LAK on r²SCAN geometries predicts that an O atom (bonded to 3 Ga; 3.33 Å from the defect) at an O vacancy (charge 0; the missing O was bonded to 3 Ga; nearest metals Ga at 1.6 Å, Ga at 2.0 Å, Ga at 2.1 Å, In at 3.3 Å and Ga at 3.4 Å) in amorphous indium gallium oxide with an atomic In:Ga ratio of 1:2 (remark: such values missed their lab check; a learned potential made the glass; includes a lasting rearrangement of the glass) has a quadrupole coupling C_Q of ¹⁷O of 5.90 MHz.
RPBE-D3//r²SCAN+rVV10 predicts that hexafluorobutadiene adsorbed on GaN(0001), with NH2 on three in four of the top Ga atoms and NH3 on the rest (coverage 0.95 per nm², intact) (remark: not checked against measurements; the slab has an unscreened polarization field; at best metastable, as a reacted form is lower in r2SCAN+rVV10) has an adsorption energy (negative if bound) of -0.31 eV.
RPBE//rev-vdW-DF2 predicts that the reaction MoOF4* + Si* → MoOF3* + SiF* on Mo(110) precovered with 10.7 Si per nm² (1.12 nm² cell) (remark: an adsorbed state may be short-lived; a lower path, on which other bonds change too, may exist; the barrier may be too low, as DFT didn't follow the whole path; DFT didn't follow the whole path) has an activation barrier from the separately adsorbed reactants of 0.54 eV.
r²SCAN on r²SCAN+rVV10 geometries gives one Ar atom in amorphous As2Se3 (remark: not checked against measurements; a learned potential made the glass) a solution energy at the lowest site (from the free gas, negative if bound, median over 5 cells) of 0.17 eV.
rev-vdW-DF2//r²SCAN+rVV10 gives the reaction OMe* + H* → MeOH (ligand's removal by adsorbed hydrogen; following MeOH → OMe* + H*) on Pt(111) clean surface (periodic surface cell, 1.07 nm²) (remark: not checked against measurements; its electronic state is in doubt) a reaction energy (to the separated products) of -0.05 eV, a reaction energy (to the adsorbed products, before desorption) of -0.58 eV and a desorption energy of the gaseous product of 0.53 eV.
DFT-r2SCAN predicts that a substitutional titanium impurity at the lanthanum site (TiLa) in hexagonal La₂O₃ (spin-polarized, total moment 0 μB at charge state +1 and 1 μB at charge state 0) (remark: from an extrapolated curve; such values missed their lab check) has a relaxation energy (charge 0, from the geometry of charge +1) of 1.06 eV and a Huang Rhys factor (charge 0, from the geometry of charge +1) of 28.
DD-r²SCAN + one-dimensional multiphonon theory with HSE06 coupling gives the copper–vacancy complex (CuZn–VZn) in wurtzite ZnO [P6₃mc, #186] (spin-polarized, total moment 4 μB at charge state +1 and 3 μB at charge state 0) (remark: the spin is unsure; a lower electronic state was found; the carrier changes its orbital on the way; from an extrapolated curve; other routes probably dominate; such values missed their lab check badly, and real capture can be far faster) a direct multiphonon capture cross-section at 300 K (electron capture at charge +1) of 2.9e-22 cm².
RPBE//rev-vdW-DF2 predicts that the reaction HfCl4(g) + 3 SiH3N(CH3)2(g) → HfSi(s) + 3 HN(CH3)2(g) + 2 SiCl2(g) + 3 H2(g) (remark: this method missed its lab check, putting depositions too far uphill) has an electronic reaction energy of 4.00 eV, a reaction free energy with each gas at 1 bar (200 °C) of 1.62 eV, a reaction free energy with each gas at 1 bar (300 °C) of 1.13 eV and a reaction free energy with each gas at 1 bar (400 °C) of 0.64 eV.
DFT-HSE06 gives a near-interface In vacancy at Al₂O₃ on In-terminated InP(001) (site 0.2 Å inside InP from interface 1, where the upper (001) face of InP, terminated by cations, meets Al₂O₃, with 3 O and 2 P nearest neighbours) (remark: one site in one model; the defect moves or rebonds away from this site; includes a wider rearrangement of the stack; this method missed its lab check) a transition level above valence band of InP (+3/+1) of 0.84 eV, a transition level below conduction band of InP (+3/+1) of 0.48 eV, a transition level above valence band of amorphous Al2O3 (+3/+1) of 2.56 eV and a transition level below conduction band of amorphous Al2O3 (+3/+1) of 2.88 eV.
G0W0@ωB97X-D3(BJ)//ωB97X-D3(BJ) predicts that gaseous TaCl3(NMe2) (name: trichloro(dimethylamido)tantalum) (remark: not checked against measurements) has a binding energy of occupied level 13 (counted from the highest, with levels of like energy grouped) of 14.1 eV, a binding energy of occupied level 14 (counted from the highest, with levels of like energy grouped) of 14.7 eV, a binding energy of occupied level 15 (counted from the highest, with levels of like energy grouped) of 16.1 eV, a binding energy of occupied level 16 (counted from the highest, with levels of like energy grouped) of 16.3 eV, a binding energy of occupied level 17 (counted from the highest, with levels of like energy grouped) of 16.7 eV and a binding energy of occupied level 18 (counted from the highest, with levels of like energy grouped) of 20.8 eV.
DFT-r2SCAN predicts that Cu at the Rh(111)/N-terminated wurtzite AlN(0001̄) coincidence interface (Γ = 1/0.75 atoms/nm², 4:3 interface supercell, twisted by 30°, AlN lattice strained -0.1% and -0.1%) (remark: not checked against measurements; an idealized interface, with no sites tried inside the AlN; includes a transfer of charge that parted faces wouldn't have) has a free-surface segregation energy from a substitutional site in bulk Rh (negative if bound) (solute on the AlN fracture surface) of -0.42 eV.
PBEsol on HSE06 geometries gives B on C's site next to O on C's site in C [Fd-3m] (charge 0, spin 1/2, about Cs symmetry, nucleus: C with 4 C at 1.53 to 1.54 Å, 3.71 Å from the atom with the most spin, mean of 2 alike) an isotropic ¹³C hyperfine coupling a of 12.1 MHz, an axial ¹³C hyperfine coupling b (A∥ = a + 2b) of 1.39 MHz and a net spin on the atom (in its Voronoi cell) of 0.011 electrons.
DFT-HSE06 predicts that Ga on Al's site next to Zr on Al's site in alpha-Al2O3 [R-3c] (in its lowest form at each charge) (remark: not checked against measurements) has a change in formation energy at a hydrostatic volume change of -1.5% (charge -1, Fermi level at the valence band top) of 534 meV, a change in formation energy at a hydrostatic volume change of +1.5% (charge -1, Fermi level at the valence band top) of -521 meV, a change in formation energy at -2% biaxial strain in the (001) plane (charge -1, Fermi level at the valence band top) of 1254 meV, a change in formation energy at +2% biaxial strain in the (001) plane (charge -1, Fermi level at the valence band top) of -1430 meV, a change in formation energy at -1% strain under uniaxial stress along [100] (charge -1, Fermi level at the valence band top) of 214 meV and a change in formation energy at +1% strain under uniaxial stress along [100] (charge -1, Fermi level at the valence band top) of -256 meV.
r²SCAN with a full core hole predicts that an O atom (of a hydroxyl; neighbours Zn at 1.98 Å (which has 4 O), Zn at 2.15 Å (5 O), In at 2.33 Å (6 O); H at 0.983 Å; 0.98 Å from the defect) at interstitial H (charge +1; as a hydroxyl; nearest metals Zn at 2.4 Å, Zn at 2.4 Å, Zn at 2.5 Å, In at 2.8 Å and Ga at 2.8 Å) in amorphous multicomponent oxide with In, Ga and Zn cations in a mole ratio of 1:3:6 (remark: such values missed their lab check; a learned potential made the glass; includes a lasting rearrangement of the glass) has a shift of the onset of the O K-edge absorption (relative to the same atom without the defect) of 1.77 eV and a shift of the centroid of the O K-edge absorption (relative to the same atom without the defect) of 0.90 eV.
r²SCAN molecular dynamics predicts that one impact of a neutral 35 eV Ar atom on (100) surface of silicon, initially bare with p(2×2) buckled dimers, after addition of 13.5 fluorine atoms per square nanometer (impinging normally, impact parameters 0.72 Å (F, 1.0 Å above the top) and 1.81 Å (Si, 0.2 Å below the top), slab 0 K) (remark: not checked against measurements; one trajectory, not a mean) has a number of the slab's bonds left broken (between the atoms that remain, after relaxing) of 3 and a number of new bonds in the slab (between the atoms that remain, after relaxing) of 4.
r²SCAN on HSE06 geometries predicts that the aluminum–germanium complex (AlZr–GeZr) in monoclinic ZrO₂ [P2₁/c, #14] (charge 0, spin 1/2, about C1 symmetry, nucleus: O with 1 Al at 1.93 Å and 1 Zr at 2.21 Å, with the most spin) (remark: a lower, rearranged state exists; in a test radical the isotropic part was over 25% off the all-electron value) has an isotropic ¹⁷O hyperfine coupling a of -98.2 MHz and an axial ¹⁷O hyperfine coupling b (A∥ = a + 2b) of -116 MHz.
LAK on r²SCAN geometries gives a Zn atom (with a share of the trapped electrons; neighbours O at 1.95, 2.01 and 2.05 Å; nearest metal In at 2.56 Å; 4.64 Å from the defect) at interstitial H (charge -1; as a hydroxyl; nearest metals Zn at 2.5 Å, Zn at 2.7 Å, In at 2.8 Å, Zn at 2.8 Å and In at 3.1 Å) in amorphous indium zinc oxide with an atomic In:Zn ratio of 1:2 (remark: such values missed their lab check; a learned potential made the glass; it may ionize in a larger cell; metals trap two of the electrons, and in HSE06 such forms are almost never as stable as charge +1; includes a lasting rearrangement of the glass) a quadrupole coupling C_Q of ⁶⁷Zn of -20.5 MHz and a field-gradient asymmetry η of 0.51.
HSE06+D3(BJ) predicts that (V_S + N) near the interface of monolayer MoS₂ with an overlying amorphous Al₂O₃ film (1L-MoS₂ side of interface 1, defect-interface separation 1.5 Å) (remark: one site in one model; not checked against measurements) has a binding energy (positive if bound) relative to a free N atom (charge +1 before and after) of 6.03 eV, a binding energy (positive if bound) relative to a free N atom (charge 0 before and after) of 5.92 eV, a binding energy (positive if bound) relative to a free N atom (Fermi level at the VBM of monolayer MoS2) of 6.03 eV, a binding energy (positive if bound) relative to a free N atom (Fermi level at mid-gap of monolayer MoS2) of 6.11 eV and a binding energy (positive if bound) relative to a free N atom (Fermi level at the CBM of monolayer MoS2) of 6.38 eV.
r²SCAN with half a core hole predicts that the O atom (of those within 4 Å) whose 1s level changes most at an O vacancy (charge 0) in amorphous gallium zinc oxide with an atomic Ga:Zn ratio of 1:5 (remark: such values missed their lab check; a learned potential made the glass; some sites include a lasting rearrangement of the glass) has an onset of the O K-edge absorption (where the cross-section reaches 0.25 Mb, with 1 eV broadening, calibrated to ZnO's measured peak, mean over the 3 sites where it's bonded to 3 Zn) of 531.36 eV, an onset of the O K-edge absorption (where the cross-section reaches 0.25 Mb, with 1 eV broadening, calibrated to ZnO's measured peak, mean over the 9 sites where it's bonded to 4 Zn) of 531.57 eV, a centroid of the O K-edge absorption (over 528 to 548 eV, with 1 eV broadening, calibrated to ZnO's measured peak, mean over 28 sites) of 538.93 eV, a centroid of the O K-edge absorption (over 528 to 548 eV, with 1 eV broadening, calibrated to ZnO's measured peak, lowest of 28 sites) of 538.59 eV, a centroid of the O K-edge absorption (over 528 to 548 eV, with 1 eV broadening, calibrated to ZnO's measured peak, highest of 28 sites) of 539.25 eV and a scatter (1σ) of the centroid of the O K-edge absorption (over 28 sites) of 0.16 eV.
harmonic transition-state theory on optB88-vdW//rev-vdW-DF2 gives the reaction SiClI2* → SiI2* + Cl* on Sc/Si-terminated ScSi(010) (axes c < a < b) (remark: the same calculation in rev-vdW-DF2 missed its lab check on barriers; a reactant or product has no intact minimum; further bonds break past the saddle) a log10 of the forward rate constant in s⁻¹ (200 °C) of 8.3, a log10 of the forward rate constant in s⁻¹ (300 °C) of 9.1 and a log10 of the forward rate constant in s⁻¹ (400 °C) of 9.6.
DFT-HSE06 gives the silicon–vacancy complex (SiC–VC) in 4H-SiC (one C(h) and one C(k) site, total magnetic moment 1 μB in charge state +1 and 0 μB in charge state 0, metastable configuration for charge +1) (remark: such energies were too low in their lab check) a vertical emission energy if radiative (electron capture at charge +1) of 1.30 eV, a vertical photoionization energy (electron release from charge 0) of 2.43 eV, a vertical emission energy if radiative (hole capture at charge 0) of 0.71 eV and a vertical photoionization energy (hole release from charge +1) of 1.84 eV.
DFT (LDA) gives antipolar orthorhombic (Pbca) ZrO2 with La on 6.25% of the cation sites and compensating vacancies on 1.56% of the O sites (clamped to the polar phase's (001) plane at -1% biaxial strain, in its own lowest orientation, one quasi-random Zr30La2O63 cell) (remark: not checked against measurements) an energy relative to the polar Pca21 film of -10.3 meV per formula unit.
DD-PBE0 on HSE06 geometries gives the nitrogen–tin complex (NO–SnGa) in beta-Ga₂O₃ (charge +1, spin 1/2, on the Ga site with 6 O at a mean 2.00 Å and the O site with 3 Ga at a mean 1.87 Å, about Cs symmetry, nucleus: Ga with 3 O at 1.82 to 1.85 Å and 1 N at 1.89 Å, 1.89 Å from the atom with the most spin, mean of 2 alike) (remark: the isotropic part lacks core polarization) an isotropic ⁶⁹Ga hyperfine coupling a of -107 MHz and an axial ⁶⁹Ga hyperfine coupling b (A∥ = a + 2b) of 2.36 MHz.
r²SCAN+rVV10 predicts that wurtzite GaN alloyed with Mg and Sn at 25% and 25% of the cation sites, respectively (no applied stress, one SQS realization with cell contents Ga₂₄Mg₁₂Sn₁₂N₄₈) (remark: the same calculation in HSE06 missed its lab check) has a computed band gap (counting any defect levels) of 0.85 eV.
DFT (LDA) predicts that an antiparallel bilayer of CdI2-type CaCl2 in AbC CbA stacking (sites lettered from the bottom, anions in capitals) (remark: not checked against measurements) has an energy relative to AbC AcB stacking of 55.43 meV per unit cell and an interlayer spacing between the facing atomic planes of 3.538 Å.
RPBE//rev-vdW-DF2 gives the Ir(acac)3* → Ir(CH₃C(O)CC(CH₃)O)(acac)2* + H* step on iridium (211) bearing 5.5 adsorbed NH per nm² (1.82 nm² cell, acac: acetylacetonate) (remark: the layer rearranges into a higher form than its reference, and a lower one may exist; the search may have missed a lower arrangement of the layer) an energy of the transition state less that on the clean surface, both relative to the gas of 1.55 eV.
HSE06//r²SCAN+rVV10 gives the removal of one surface atom as H2O(g) on free-OH-terminated a-SiO₂ with 4.1 HF/nm² adsorbed (rearranged structure) (1.45 nm^2 surface supercell) (remark: not checked against measurements; a rebuilt layer, which a real surface needn't reach; an upper bound; one patch of a glass that a learned potential made) a removal energy (at the easiest site found, with any ligands taken from the surface) of 0.74 eV.
DFT-r2SCAN gives Pt dissolved in hexagonal Zr [P6₃/mmc, #194] (remark: this method missed its lab check on differences between solutes) an equilibrium activation energy of diffusion by vacancies, from its most stable site of 3.05 eV.
DD-PBE0 on HSE06 geometries gives N on O's site next to S on O's site in monoclinic HfO2 [P21/c] (charge 0, spin 1/2, on the O site with 4 Hf at a mean 2.20 Å and the O site with 3 Hf at a mean 2.08 Å, about C1 symmetry, nucleus: S with 5 Hf at 2.43 to 3.07 Å, 1 N at 2.49 Å and 3 O at 2.62 to 2.72 Å, part of the defect, 2.49 Å from the atom with the most spin) (remark: this charge is never the stable one) a quadrupole coupling eQVzz/h of ³³S of -18.9 MHz and a net spin on the atom (in its Voronoi cell) of 0.380 electrons.
DFT-HSE06 gives In on Al's site near the interface of amorphous Al2O3 on amorphous InGa3Zn2O8 (0.0 Å into the amorphous InGa3Zn2O8 from interface 2, at a site bonded to 4 O) (remark: one site in one model; this method missed its lab check) an isotropic O-17 hyperfine coupling of the atom with the most spin (charge state +1) of -59.1 MHz.
DFT-r2SCAN gives an O atom (bonded to 1 In, 1 Ga and 1 Zn; to 1 In, 1 Ga and 2 Zn without the defect; 3.85 Å from the defect) at interstitial H (charge +1; as a hydroxyl; nearest metals Zn at 2.4 Å, Ga at 2.4 Å, Zn at 2.6 Å, In at 2.7 Å and Ga at 2.8 Å) in amorphous multicomponent oxide with In, Ga and Zn cations in a mole ratio of 1:1:4 (remark: such values missed their lab check; a learned potential made the glass; includes a lasting rearrangement of the glass) a quadrupole coupling C_Q of ¹⁷O of 5.19 MHz and a field-gradient asymmetry η of 0.59.
r²SCAN molecular dynamics predicts that the recoil ejection of Cl from the surface of Si0.5Ge0.5(100)-(2×1), with one H on each dimer atom, then modified (H replaced by Cl: 3.3 per nm²) (kick along the outward normal to the Cl atom, which has 1 Cl-Si bond to the surface and is outermost, 1.22 nm² cell at 0 K, one trajectory after a recoil of 5.075 eV) has a rise of the Cl (at 10.13 fs) of 0.51 Å, a rise of the Cl (at 22.36 fs) of 1.04 Å, a rise of the Cl (at 35.56 fs) of 1.51 Å, a rise of the Cl (at 53.16 fs) of 2.00 Å and a rise of the Cl (at 77.36 fs) of 2.52 Å.